Task: estimate the PBE0-D3(BJ) on r2SCAN+rVV10 geometries result for the reaction Si-C + NH3 → Si-NH2 + H-C of one molecule with one Si-C bond in amorphous SiOCN with 11% H (modelled as Si40O40N18C10H14) (at one 1.86 Å bond picked as typical, with the attacked Si bonded to 2 O, 1 N and 1 C, and the leaving C to 2 H and 2 Si at angles of 109°, 110° and 112° to the bond) (remark: not checked against measurements; the glass is a bond-switching model).
Answer: energy of the pre-reaction complex relative to the gas-phase molecule and the bare glass -0.59 eV

Q: What does rev-vdW-DF2 on r2SCAN+rVV10 geometries give for the reaction Si-Si + HF → Si-F + H-Si of one molecule with one Si-Si bond in a-Si:H supercell of composition H12Si108 (hydrogen atomic fraction 10%) (one typical bond, r = 2.37 Å, CN = 4 for the attacked Si and 4 for the leaving Si, all neighbors Si, leaving-atom angles to the bond 90°/96°/116°) (remark: not checked against measurements; a learned potential made the glass; some cells of the glass have a lower form)?
A: The energy of the pre-reaction complex relative to the gas-phase molecule and the bare glass is 0.93 eV.

Q: What does r2SCAN+rVV10 give for the reaction Si-O + H2 → Si-H + H-O of one molecule with one Si-O bond in carbon-doped oxide (SiCOH) with one CH3 per Si (amorphous Si22C22O33H66 model) (attack on Si bonded to 3 O and 1 C, cleaving one 1.63 Å bond to O that bridges 2 Si at 132°, site chosen for low TS energy) (remark: not checked against measurements; the glass is a bond-switching model)?
A: The energy of the pre-reaction complex relative to the gas-phase molecule and the bare glass is -0.10 eV.

Task: estimate the rev-vdW-DF2 on r2SCAN+rVV10 geometries result for the reaction P=O + HF → P(F)-OH of one molecule with one P=O bond in P2O5-SiO2 glass with an atomic ratio Si:P of 8:1 (model composition Si32P4O74) (one site chosen for a low-lying TS, bond length 1.45 Å, attacked P neighbors: 4 O, double-bond O neighbors: 1 P) (remark: not checked against measurements; the glass is a bond-switching model).
Answer: energy of the pre-reaction complex relative to the gas-phase molecule and the bare glass -0.50 eV